{"compound": "monoclinic Sc4Ni2InSi4", "space_group": "C2/m", "method": "r2SCAN", "Ni–Si nearest-neighbor distance [Å]": 2.30, "Sc–Si nearest-neighbor distance [Å]": 2.74, "In–Si nearest-neighbor distance [Å]": 2.77}
{"compound": "UAm3O7", "space_group": "Cmcm", "method": "r²SCAN+U", "U–O nearest-neighbor distance [Å]": 2.12, "Am–O nearest-neighbor distance [Å]": 2.27}
{"compound": "monoclinic Sr2MnN2", "space_group": "C2/m", "method": "r2SCAN", "Mn–N nearest-neighbor distance [Å]": 1.81, "Sr–N nearest-neighbor distance [Å]": 2.48}
{"compound": "cubic Bi2ZnS4", "space_group": "Fd-3m", "method": "r²SCAN+rVV10", "Zn–S nearest-neighbor distance [Å]": 2.37, "Bi–S nearest-neighbor distance [Å]": 2.81}
{"compound": "trigonal Lu2CoGa3", "space_group": "P-3m1", "method": "r2SCAN", "shortest Co–Co distance [Å]": 2.40, "Co–Ga nearest-neighbor distance [Å]": 2.41, "Lu–Co nearest-neighbor distance [Å]": 2.83, "Lu–Ga nearest-neighbor distance [Å]": 2.89}
{"compound": "triclinic C5H16CrN2O4", "space_group": "P-1", "method": "r²SCAN+rVV10", "N–H nearest-neighbor distance [Å]": 1.04, "H–C nearest-neighbor distance [Å]": 1.09, "shortest C–C distance [Å]": 1.53, "Cr–O nearest-neighbor distance [Å]": 1.61}
{"compound": "cubic LiZrNiAl", "space_group": "F-43m", "method": "r2SCAN", "Li–Al nearest-neighbor distance [Å]": 2.65, "Li–Zr nearest-neighbor distance [Å]": 2.65, "Zr–Ni nearest-neighbor distance [Å]": 2.65}
{"compound": "monoclinic Ca2Au7Zn2", "space_group": "C2/m", "method": "r2SCAN", "Au–Zn nearest-neighbor distance [Å]": 2.59, "Ca–Au nearest-neighbor distance [Å]": 3.05}
{"compound": "Mg2Rh2Ge", "space_group": "Immm", "method": "r2SCAN", "Rh–Ge nearest-neighbor distance [Å]": 2.38, "Mg–Rh nearest-neighbor distance [Å]": 2.80}
{"compound": "orthorhombic AgPdPtO4", "space_group": "Imma", "method": "r2SCAN", "Pt–O nearest-neighbor distance [Å]": 2.02, "Pd–O nearest-neighbor distance [Å]": 2.05, "Ag–O nearest-neighbor distance [Å]": 2.26}
{"compound": "trigonal Cs2SnO12H6", "space_group": "P-3", "method": "r²SCAN+rVV10", "O–H nearest-neighbor distance [Å]": 1.00, "shortest O–O distance [Å]": 1.46, "Sn–O nearest-neighbor distance [Å]": 2.09, "Cs–O nearest-neighbor distance [Å]": 3.05}
{"compound": "rhombohedral La2RhZn16", "space_group": "R3m", "method": "r2SCAN", "shortest Zn–Zn distance [Å]": 2.55, "Rh–Zn nearest-neighbor distance [Å]": 2.62, "La–Rh nearest-neighbor distance [Å]": 3.06, "La–Zn nearest-neighbor distance [Å]": 3.18}
{"compound": "monoclinic Li4NiGeO6", "space_group": "C2", "method": "r²SCAN+U", "Ni–O nearest-neighbor distance [Å]": 1.87, "Ge–O nearest-neighbor distance [Å]": 1.89, "Li–O nearest-neighbor distance [Å]": 1.99}
{"compound": "KCuHg2Cl8", "space_group": "P-1", "method": "r²SCAN+rVV10", "Cu–Cl nearest-neighbor distance [Å]": 2.18, "Hg–Cl nearest-neighbor distance [Å]": 2.32, "K–Cl nearest-neighbor distance [Å]": 3.02}
{"compound": "triclinic KNa2FeH6", "space_group": "P-1", "method": "r2SCAN", "Fe–H nearest-neighbor distance [Å]": 1.59, "Na–H nearest-neighbor distance [Å]": 2.23, "K–H nearest-neighbor distance [Å]": 2.54}
{"compound": "orthorhombic Y4Pd3Pt", "space_group": "Pmm2", "method": "r2SCAN", "shortest Pd–Pd distance [Å]": 2.87, "Y–Pt nearest-neighbor distance [Å]": 2.87, "Y–Pd nearest-neighbor distance [Å]": 2.88}
{"compound": "tetragonal FeCo2Ga3", "space_group": "P4/mmm", "method": "r2SCAN", "Co–Ga nearest-neighbor distance [Å]": 2.47, "Fe–Ga nearest-neighbor distance [Å]": 2.57}
{"compound": "Sc2CSb", "space_group": "P63/mmc", "method": "r2SCAN", "Sc–C nearest-neighbor distance [Å]": 2.31, "Sc–Sb nearest-neighbor distance [Å]": 3.08}
{"compound": "rhombohedral Cs4CeTh3S8", "space_group": "R-3m", "method": "r²SCAN+rVV10", "Th–S nearest-neighbor distance [Å]": 2.84, "Ce–S nearest-neighbor distance [Å]": 2.90, "Cs–S nearest-neighbor distance [Å]": 3.43}
{"compound": "orthorhombic La3MgNi3", "space_group": "Cmcm", "method": "r2SCAN", "shortest Ni–Ni distance [Å]": 2.57, "Mg–Ni nearest-neighbor distance [Å]": 2.69, "La–Ni nearest-neighbor distance [Å]": 2.93}
{"compound": "Zr6Au16Al7", "space_group": "Fm-3m", "method": "r2SCAN", "Au–Al nearest-neighbor distance [Å]": 2.57, "Zr–Au nearest-neighbor distance [Å]": 2.92}
{"compound": "Cs5FeO4", "space_group": "P21/c", "method": "r²SCAN+U+rVV10", "Fe–O nearest-neighbor distance [Å]": 1.90, "Cs–O nearest-neighbor distance [Å]": 2.75}
{"compound": "orthorhombic Cs2ZnTiS4", "space_group": "Fddd", "method": "r²SCAN+rVV10", "Ti–S nearest-neighbor distance [Å]": 2.26, "Zn–S nearest-neighbor distance [Å]": 2.34, "Cs–S nearest-neighbor distance [Å]": 3.58}
{"compound": "Ca2CrVO6", "space_group": "P21/c", "method": "r²SCAN+U", "V–O nearest-neighbor distance [Å]": 1.87, "Cr–O nearest-neighbor distance [Å]": 1.96, "Ca–O nearest-neighbor distance [Å]": 2.34}
{"compound": "trigonal SnTaNbO6", "space_group": "P-31c", "method": "r2SCAN", "Nb–O nearest-neighbor distance [Å]": 1.99, "Ta–O nearest-neighbor distance [Å]": 1.99, "Sn–O nearest-neighbor distance [Å]": 2.50}
{"compound": "YGaSnBr6", "space_group": "P42nm", "method": "r²SCAN+rVV10", "Y–Br nearest-neighbor distance [Å]": 2.78, "Sn–Br nearest-neighbor distance [Å]": 2.91, "Ga–Br nearest-neighbor distance [Å]": 3.00}
{"compound": "orthorhombic CuPO3", "space_group": "Pbcm", "method": "r²SCAN+rVV10", "P–O nearest-neighbor distance [Å]": 1.48, "Cu–O nearest-neighbor distance [Å]": 1.83}
{"compound": "monoclinic PSe2", "space_group": "C2/m", "method": "r²SCAN+rVV10", "P–Se nearest-neighbor distance [Å]": 2.27, "shortest Se–Se distance [Å]": 2.37}
{"compound": "orthorhombic (NH4)2Se2", "space_group": "Amm2", "method": "r²SCAN+rVV10", "N–H nearest-neighbor distance [Å]": 1.03, "shortest Se–Se distance [Å]": 2.43}
{"compound": "tetragonal CeOS", "space_group": "P4/nmm", "method": "r2SCAN", "Ce–O nearest-neighbor distance [Å]": 2.33, "Ce–S nearest-neighbor distance [Å]": 2.94}
{"compound": "orthorhombic LaYGaSn", "space_group": "Amm2", "method": "r2SCAN", "Ga–Sn nearest-neighbor distance [Å]": 2.78, "La–Ga nearest-neighbor distance [Å]": 3.20, "Y–Sn nearest-neighbor distance [Å]": 3.21}
{"compound": "monoclinic Y4RuGa", "space_group": "C2/c", "method": "r2SCAN", "Y–Ru nearest-neighbor distance [Å]": 2.78, "Y–Ga nearest-neighbor distance [Å]": 3.05}